Calculations on Sc4OsCl4 (C2/c) with HSE06 + SOC yield a undoped conductivity over relaxation time (second, 600 K) of 1.5e-05 ×10¹⁸ per Ω m s. Calculations on electrons in CaAl12Si4O27 (P-3) with r2SCAN + SOC yield a Seebeck coefficient at 600 K (doping 1e+21 per cm³) of -9 μV/K.